We ran PBE0 on Cl on O's site next to N on O's site in monoclinic ZrO2 [P21/c] (remark: Cl_O–N_O(+5) may not be converged) and found that its transition level ε(5+/3+) measured from the VBM is 1.74 eV.
When Ta_i in tetragonal CsBa2Ta3O10 [P4/mmm] is calculated with r²SCAN with HSE06 band edges (remark: further charges may be stable), the transition level ε(5+/4+) measured from the VBM is 2.95 eV and the transition level ε(5+/4+) measured down from the CBM is 0.43 eV.